Calculated properties

| Compound | Functional | Remark | Breaking Zr-F bond distance at the TS [Å] | Transition-state F–H distance for the bond being formed [Å] | Magnitude of the imaginary frequency at the transition state in the rigid-slab approximation [cm-1] | net Bader charge of the adsorbate at the transition state [e] | ΔZPE‡ (forward) [eV] |
|---|---|---|---|---|---|---|---|
| ZrF2* + H* → ZrF* + HF* step on Al-terminated ZrAl3(110) with the D0₂₃ structure | rev-vdW-DF2 | the saddle is only one stage's, and another may be higher; DFT didn't follow the whole path | 2.24 | 1.14 | 812 | 0.34 | -0.06 |